Computed values

Within BEEF-vdW, a free-standing 2D crystal of Hf₃SSe₂Te₃ in R3, rhombohedral (1 monolayer) (remark: doubtful: the gap is so narrow that the bands may be crossed or inverted) is found to have a theoretical smallest direct gap of 0.755 eV.

Within HISS, the (100) surface of AsHLi₂Sr in Cmcm, orthorhombic (6.3 Å thin film) is found to have a theoretical smallest direct gap of 2.147 eV.

Within LDA, the (010) surface of PbS₂Sn in C2/m, monoclinic (4.1 Å thin film) is found to have a theoretical smallest direct gap of 1.455 eV.

B₂Ba₂CaS₆ in C2/m, monoclinic was studied in MS2, where its theoretical smallest direct gap equals 2.557 eV.

A slab model of the (010) surface of AsFrLi₂ (thickness ≈ 14 Å, indices referred to the ordered cell, In substituted for the outermost Li) was studied in HSEsol, where its theoretical smallest direct gap equals 1.540 eV.

Within HSE12, a (100) film of Rb2NiH4 (about 9 Å thick (on the ordered crystal's own axes), with F for the outermost H) is found to have a theoretical smallest direct gap of 4.171 eV.

Within HSE06, the (010) surface of ClO₂SbSr in P2₁/m, monoclinic (12.5 Å thin film) is found to have a theoretical smallest direct gap of 4.391 eV.

The (112̄0) surface of BaGeO₆Os in P312, trigonal (5.2 Å thin film) was studied in vdW-DF3-opt1, where its theoretical smallest direct gap equals 1.802 eV.

A free-standing 2D crystal of ordered W₀.₈Mo₀.₂S₁.₄Se₀.₆ in Cm, monoclinic (1 monolayer) was studied in HSEsol+SOC, where its theoretical smallest direct gap equals 1.949 eV.

The (100) surface of ordered Cd₀.₂Zn₀.₈S₀.₆Se₀.₄ in I4̄m2, tetragonal (5.9 Å thin film) was studied in HSE06, where its theoretical smallest direct gap equals 2.628 eV.

Within HSEsol, the (100) surface of AuCs₂H₅ in I4mm, tetragonal (9.3 Å thin film) is found to have a theoretical smallest direct gap of 2.373 eV.

Within GW (G0W0@PBEsol), the (112̄0) surface of CdO₆TeTi in P312, trigonal (7.7 Å thin film) is found to have a theoretical smallest direct gap of 4.319 eV.

Within rVV10, SiSe in Cmc21 is found to have a theoretical smallest direct gap of 0.495 eV.

Within PBEsol, the (010) surface of OI-hafnium oxide (5.0 Å thin film) is found to have a theoretical smallest direct gap of 3.895 eV. In the lab, bulk HfO2 (phase not stated) shows a smallest direct gap of 5.9 eV.

The (112̄0) surface of As₄BGa₄Sb in R3m, rhombohedral (7.9 Å thin film) was studied in HISS, where its theoretical smallest direct gap equals 1.997 eV.

Within r2SCAN, ordered Mg₀.₂₅Hg₀.₇₅S₀.₇₅Se₀.₂₅ in R3m, rhombohedral (remark: doubtful: the gap is so narrow that the bands may be crossed or inverted) is found to have a theoretical smallest direct gap of 0.015 eV.

Within PBEsol, the (10-10) surface of AlSiO3 in P-31m (16.4 Å film) is found to have a theoretical smallest direct gap of 3.750 eV.

Within HSE06, the (010) surface of HgZn4S3Te2 in Cm (6.1 Å film) is found to have a theoretical smallest direct gap of 2.589 eV.

Cd2HgSe2Te in Cm was studied in HSE06, where its theoretical smallest direct gap equals 0.764 eV.

Within LDA+SOC, a free-standing 2D crystal of ILaPt in P3̄m1, trigonal (2-layer) is found to have a theoretical smallest direct gap of 1.119 eV.

Within HSEsol, the (100) surface of CdTe₃Zn₂ in Cmc2₁, orthorhombic (6.6 Å thin film) is found to have a theoretical smallest direct gap of 2.966 eV.

The (112̄0) surface of ordered Mg₀.₂₅Hg₀.₇₅Te in R3m, rhombohedral (6.9 Å thin film) was studied in HSE06, where its theoretical smallest direct gap equals 1.703 eV.

Within WC, scandium iodide (ScI₃) in R3̄, rhombohedral is found to have a theoretical smallest direct gap of 2.264 eV.

Within AM05, the (10-10) surface of Tl2ZrF6 in P-3m1 (5.3 Å film) is found to have a theoretical smallest direct gap of 5.529 eV.